Relaxed structures from a DFT study of SiH4 adsorbed on Si-terminated tetragonal WSi2(112) precovered with 16.9 F per nm²

They can include metastable forms and reference structures, such as a clean host or a free molecule. Learned potentials proposed many of the starting structures, and made any amorphous part.

A slab (F21H4Si61W24), relaxed in rev-vdW-DF2 with the first 48 atoms held:
110
Lattice="12.8777 0 0 -3.2607 9.6582 0 0 0 27.5" pbc="T T F"
Si 3.079 3.092 6
Si 9.518 3.092 6
Si -0.154 6.311 6
Si 6.285 6.311 6
Si 3.051 9.531 6
Si 9.49 9.531 6
Si 5.51 2.3 6.67
Si 11.949 2.3 6.67
Si 2.276 5.519 6.67
Si 8.715 5.519 6.67
Si -0.957 8.739 6.67
Si 5.482 8.739 6.67
W 1.479 1.485 7.322
W 7.918 1.485 7.322
W 4.685 4.705 7.322
W 11.124 4.705 7.322
W 1.451 7.924 7.322
W 7.89 7.924 7.322
Si 3.887 0.671 7.973
Si 10.326 0.671 7.973
Si 0.654 3.89 7.973
Si 7.093 3.89 7.973
Si 3.86 7.109 7.973
Si 10.299 7.109 7.973
Si 3.085 3.098 8.643
Si 9.524 3.098 8.643
Si -0.148 6.317 8.643
Si 6.29 6.317 8.643
Si 3.057 9.537 8.643
Si 9.496 9.537 8.643
W 5.493 2.283 9.294
W 11.932 2.283 9.294
W 2.26 5.503 9.294
W 8.699 5.503 9.294
W -0.973 8.722 9.294
W 5.465 8.722 9.294
Si 1.462 1.468 9.946
Si 7.901 1.468 9.946
Si 4.668 4.688 9.946
Si 11.107 4.688 9.946
Si 1.435 7.907 9.946
Si 7.874 7.907 9.946
Si 3.893 0.676 10.616
Si 10.332 0.676 10.616
Si 0.66 3.896 10.616
Si 7.099 3.896 10.616
Si 3.866 7.115 10.616
Si 10.304 7.115 10.616
W 9.504 3.078 11.232
W -0.162 6.296 11.239
W 6.263 6.303 11.216
W 3.037 9.52 11.233
W 9.468 9.51 11.236
W 3.068 3.08 11.251
Si 5.413 8.746 11.905
Si 8.725 5.434 12.042
Si -1.031 8.675 11.969
Si 11.883 2.249 12.066
Si 5.455 2.257 12.078
Si 2.241 5.469 12.053
Si 1.45 1.484 12.448
Si 7.913 1.51 12.475
Si 4.711 4.732 12.541
Si 11.16 4.71 12.51
Si 1.454 7.928 12.47
Si 7.869 7.873 12.584
W 3.857 0.641 13.246
W 10.288 0.65 13.217
W 10.318 7.128 13.217
W 3.864 7.205 13.16
W 0.72 3.896 13.265
W 7.145 3.926 13.259
Si 6.187 6.26 13.733
Si -0.633 5.826 14.369
Si 2.507 8.925 14.427
Si 2.42 2.26 14.452
Si 8.864 2.422 14.472
Si 5.685 8.613 14.516
Si 8.973 8.987 14.469
Si -0.848 8.596 14.621
F 3.037 6.284 15.011
F 0.408 7.107 14.969
F 0.364 0.537 15.063
Si 5.095 1.676 15.089
Si 11.325 1.902 15.072
F -0.255 2.955 15.057
F 5.929 3.125 15.055
F 10.287 3.397 15.106
Si 2.162 4.857 15.096
F 9.332 6.116 15.075
F 6.611 0.773 15.157
F 3.592 4.01 15.317
Si 8.022 5.148 15.417
F -1.112 5.397 15.848
F 8.478 8.419 15.898
F 8.485 1.973 15.974
F 2.072 2.099 16.015
F 2.207 8.486 15.954
F 6.946 6.13 16.142
F 5.476 8.572 16.103
F -1.035 8.745 16.204
F 4.726 1.641 16.627
F 11.278 1.575 16.619
F 1.601 4.96 16.575
F 8.542 4.41 16.726
H 4.231 6.227 17.504
H 5.461 4.168 17.87
Si 4.839 5.346 18.543
H 5.883 6.104 19.283
H 3.777 4.876 19.473

A slab (F21H4Si61W24), relaxed in rev-vdW-DF2 with the first 48 atoms held:
110
Lattice="12.8777 0 0 -3.2607 9.6582 0 0 0 27.5" pbc="T T F"
Si 3.079 3.092 6
Si 9.518 3.092 6
Si -0.154 6.311 6
Si 6.285 6.311 6
Si 3.051 9.531 6
Si 9.49 9.531 6
Si 5.51 2.3 6.67
Si 11.949 2.3 6.67
Si 2.276 5.519 6.67
Si 8.715 5.519 6.67
Si -0.957 8.739 6.67
Si 5.482 8.739 6.67
W 1.479 1.485 7.322
W 7.918 1.485 7.322
W 4.685 4.705 7.322
W 11.124 4.705 7.322
W 1.451 7.924 7.322
W 7.89 7.924 7.322
Si 3.887 0.671 7.973
Si 10.326 0.671 7.973
Si 0.654 3.89 7.973
Si 7.093 3.89 7.973
Si 3.86 7.109 7.973
Si 10.299 7.109 7.973
Si 3.085 3.098 8.643
Si 9.524 3.098 8.643
Si -0.148 6.317 8.643
Si 6.29 6.317 8.643
Si 3.057 9.537 8.643
Si 9.496 9.537 8.643
W 5.493 2.283 9.294
W 11.932 2.283 9.294
W 2.26 5.503 9.294
W 8.699 5.503 9.294
W -0.973 8.722 9.294
W 5.465 8.722 9.294
Si 1.462 1.468 9.946
Si 7.901 1.468 9.946
Si 4.668 4.688 9.946
Si 11.107 4.688 9.946
Si 1.435 7.907 9.946
Si 7.874 7.907 9.946
Si 3.893 0.676 10.616
Si 10.332 0.676 10.616
Si 0.66 3.896 10.616
Si 7.099 3.896 10.616
Si 3.866 7.115 10.616
Si 10.304 7.115 10.616
W 9.507 3.075 11.226
W -0.164 6.3 11.241
W 6.26 6.305 11.218
W 3.039 9.519 11.241
W 9.469 9.506 11.243
W 3.063 3.08 11.259
Si 5.413 8.753 11.898
Si 8.727 5.424 12.039
Si 2.235 5.471 12.048
Si -1.029 8.677 11.961
Si 11.88 2.249 12.062
Si 5.464 2.251 12.07
Si 1.438 1.48 12.455
Si 7.927 1.531 12.511
Si 4.701 4.721 12.533
Si 11.156 4.71 12.514
Si 1.451 7.928 12.47
Si 7.854 7.859 12.54
W 3.858 0.645 13.246
W 10.301 0.634 13.222
W 7.126 3.93 13.245
W 10.314 7.135 13.22
W 3.868 7.218 13.169
W 0.704 3.91 13.269
Si 6.147 6.227 13.739
Si 2.426 2.287 14.431
Si -0.649 5.832 14.386
Si 2.503 8.944 14.42
Si 8.983 2.49 14.471
Si 5.609 8.674 14.509
Si 8.903 8.875 14.453
Si -0.833 8.593 14.601
F 10.15 3.618 14.891
F 5.925 3.142 15.047
F 3.019 6.293 15.012
F 0.374 7.151 15.011
Si 5.101 1.689 15.085
Si 11.535 1.668 15.096
F -0.333 3.002 15.052
Si 2.142 4.867 15.097
F 9.324 6.13 15.075
F 6.619 0.801 15.163
F 0.135 0.648 15.256
F 3.572 4.013 15.315
Si 8.034 5.127 15.402
F 8.536 2.022 15.944
F -1.122 5.42 15.869
F 8.432 8.367 15.914
F 2.047 2.098 15.987
F 2.215 8.505 15.95
F 6.917 6.138 16.054
F 5.436 8.606 16.099
F -1.129 8.815 16.161
F 4.718 1.66 16.62
F 11.169 1.674 16.635
F 1.59 4.97 16.58
F 8.498 4.448 16.759
H 4.199 6.327 17.524
H 5.38 4.231 17.835
Si 4.867 5.449 18.528
H 6.003 6.183 19.149
H 3.88 5.045 19.565

A slab (F21H4Si61W24), relaxed in rev-vdW-DF2 with the first 48 atoms held:
110
Lattice="12.8777 0 0 -3.2607 9.6582 0 0 0 27.5" pbc="T T F"
Si 3.079 3.092 6
Si 9.518 3.092 6
Si -0.154 6.311 6
Si 6.285 6.311 6
Si 3.051 9.531 6
Si 9.49 9.531 6
Si 5.51 2.3 6.67
Si 11.949 2.3 6.67
Si 2.276 5.519 6.67
Si 8.715 5.519 6.67
Si -0.957 8.739 6.67
Si 5.482 8.739 6.67
W 1.479 1.485 7.322
W 7.918 1.485 7.322
W 4.685 4.705 7.322
W 11.124 4.705 7.322
W 1.451 7.924 7.322
W 7.89 7.924 7.322
Si 3.887 0.671 7.973
Si 10.326 0.671 7.973
Si 0.654 3.89 7.973
Si 7.093 3.89 7.973
Si 3.86 7.109 7.973
Si 10.299 7.109 7.973
Si 3.085 3.098 8.643
Si 9.524 3.098 8.643
Si -0.148 6.317 8.643
Si 6.29 6.317 8.643
Si 3.057 9.537 8.643
Si 9.496 9.537 8.643
W 5.493 2.283 9.294
W 11.932 2.283 9.294
W 2.26 5.503 9.294
W 8.699 5.503 9.294
W -0.973 8.722 9.294
W 5.465 8.722 9.294
Si 1.462 1.468 9.946
Si 7.901 1.468 9.946
Si 4.668 4.688 9.946
Si 11.107 4.688 9.946
Si 1.435 7.907 9.946
Si 7.874 7.907 9.946
Si 3.893 0.676 10.616
Si 10.332 0.676 10.616
Si 0.66 3.896 10.616
Si 7.099 3.896 10.616
Si 3.866 7.115 10.616
Si 10.304 7.115 10.616
W 9.507 3.075 11.226
W -0.164 6.3 11.241
W 6.26 6.305 11.218
W 3.039 9.519 11.241
W 9.469 9.506 11.243
W 3.063 3.079 11.259
Si 5.413 8.752 11.898
Si 8.728 5.424 12.039
Si 2.234 5.471 12.048
Si -1.029 8.677 11.961
Si 11.88 2.249 12.062
Si 5.464 2.251 12.07
Si 1.438 1.48 12.455
Si 7.927 1.531 12.511
Si 4.7 4.721 12.532
Si 11.156 4.71 12.514
Si 1.451 7.928 12.47
Si 7.854 7.859 12.539
W 3.858 0.645 13.246
W 10.301 0.634 13.222
W 7.126 3.93 13.245
W 10.315 7.135 13.22
W 3.868 7.218 13.169
W 0.704 3.909 13.269
Si 6.146 6.226 13.74
Si 2.425 2.287 14.431
Si -0.649 5.832 14.386
Si 2.503 8.944 14.42
Si 8.983 2.49 14.471
Si 5.608 8.675 14.509
Si 8.904 8.876 14.452
Si -0.833 8.593 14.601
F 10.151 3.618 14.892
F 5.925 3.142 15.048
F 3.018 6.293 15.011
F 0.374 7.151 15.011
Si 5.101 1.69 15.085
Si 11.535 1.668 15.096
F -0.333 3.002 15.052
Si 2.142 4.867 15.097
F 9.325 6.129 15.075
F 6.618 0.801 15.163
F 0.135 0.648 15.255
F 3.573 4.014 15.317
Si 8.034 5.127 15.401
F 8.536 2.022 15.945
F -1.122 5.42 15.868
F 8.433 8.367 15.914
F 2.215 8.505 15.95
F 2.048 2.098 15.988
F 6.919 6.14 16.053
F 5.435 8.606 16.099
F -1.129 8.815 16.161
F 4.718 1.66 16.621
F 11.17 1.673 16.635
F 1.589 4.97 16.579
F 8.497 4.448 16.759
H 4.207 6.3 17.506
H 5.403 4.216 17.836
Si 4.865 5.427 18.521
H 5.981 6.171 19.165
H 3.862 5.011 19.539

A slab (F21H4Si61W24), relaxed in rev-vdW-DF2 with the first 48 atoms held:
110
Lattice="12.8777 0 0 -3.2607 9.6582 0 0 0 27.5" pbc="T T F"
Si 3.079 3.092 6
Si 9.518 3.092 6
Si -0.154 6.311 6
Si 6.285 6.311 6
Si 3.051 9.531 6
Si 9.49 9.531 6
Si 5.51 2.3 6.67
Si 11.949 2.3 6.67
Si 2.276 5.519 6.67
Si 8.715 5.519 6.67
Si -0.957 8.739 6.67
Si 5.482 8.739 6.67
W 1.479 1.485 7.322
W 7.918 1.485 7.322
W 4.685 4.705 7.322
W 11.124 4.705 7.322
W 1.451 7.924 7.322
W 7.89 7.924 7.322
Si 3.887 0.671 7.973
Si 10.326 0.671 7.973
Si 0.654 3.89 7.973
Si 7.093 3.89 7.973
Si 3.86 7.109 7.973
Si 10.299 7.109 7.973
Si 3.085 3.098 8.643
Si 9.524 3.098 8.643
Si -0.148 6.317 8.643
Si 6.29 6.317 8.643
Si 3.057 9.537 8.643
Si 9.496 9.537 8.643
W 5.493 2.283 9.294
W 11.932 2.283 9.294
W 2.26 5.503 9.294
W 8.699 5.503 9.294
W -0.973 8.722 9.294
W 5.465 8.722 9.294
Si 1.462 1.468 9.946
Si 7.901 1.468 9.946
Si 4.668 4.688 9.946
Si 11.107 4.688 9.946
Si 1.435 7.907 9.946
Si 7.874 7.907 9.946
Si 3.893 0.676 10.616
Si 10.332 0.676 10.616
Si 0.66 3.896 10.616
Si 7.099 3.896 10.616
Si 3.866 7.115 10.616
Si 10.304 7.115 10.616
W 9.507 3.075 11.225
W -0.164 6.3 11.241
W 6.259 6.304 11.215
W 3.039 9.52 11.24
W 9.47 9.506 11.242
W 3.063 3.08 11.258
Si 5.411 8.754 11.9
Si 8.728 5.423 12.039
Si -1.029 8.676 11.962
Si 11.88 2.25 12.063
Si 5.464 2.253 12.071
Si 2.236 5.471 12.051
Si 1.439 1.48 12.455
Si 7.928 1.531 12.511
Si 4.704 4.726 12.536
Si 11.157 4.71 12.514
Si 1.453 7.927 12.471
Si 7.852 7.858 12.539
W 3.858 0.645 13.245
W 10.301 0.635 13.22
W 7.127 3.93 13.244
W 10.313 7.135 13.222
W 3.867 7.215 13.167
W 0.706 3.909 13.271
Si 6.162 6.237 13.738
Si 2.424 2.283 14.433
Si -0.651 5.83 14.39
Si 2.506 8.943 14.419
Si 8.901 8.878 14.447
Si 8.982 2.49 14.47
Si 5.622 8.66 14.511
Si -0.83 8.592 14.6
F 10.154 3.615 14.888
F 5.925 3.142 15.047
F 3.032 6.291 15.02
F 0.372 7.148 15.012
Si 5.101 1.689 15.084
Si 11.531 1.668 15.1
F -0.33 2.996 15.054
Si 2.149 4.868 15.103
F 9.308 6.13 15.078
F 6.619 0.8 15.161
F 0.127 0.637 15.269
F 3.574 4.013 15.334
Si 8.024 5.121 15.415
F 8.538 2.015 15.942
F -1.125 5.415 15.87
F 8.4 8.359 15.897
F 2.214 8.505 15.948
F 2.043 2.092 15.988
F 6.89 6.092 16.087
F 5.437 8.588 16.099
F -1.116 8.825 16.16
F 4.722 1.666 16.621
F 11.164 1.675 16.638
F 1.589 4.981 16.582
F 8.514 4.432 16.759
H 10.2 6.879 17.896
H 9.712 9.178 18.53
H 8.017 7.451 18.8
Si 9.476 7.746 18.868
H 9.978 7.47 20.243
